Simulation summary

r2SCAN+U run on Bi2NiGeO6 (space group No. 146) (remark: without LO-TO splitting) finished: top optical phonon = 685 cm⁻¹
r2SCAN run on Zr3Te (space group I-4) (remark: without LO-TO splitting) finished: top optical phonon = 221 cm⁻¹